Computed values

Compound; Space group; Theory; Result
CuZnVO4; Cmcm; DFT-PBEsol; "modulus of rigidity (Hill average) 44.14 GPa; aggregate Young's modulus Y (VRH) 120.1 GPa; maximum phonon frequency at Γ (simulation cell) 815.8 1/cm; νH 0.360; polycrystalline P-wave velocity 6.151 km/s; speed of sound (shear waves, polycrystal) 2.877 km/s"
YSAt; P2_1/m; HLE16; "average high-frequency dielectric constant 3.965; direction-averaged n(0) 1.991"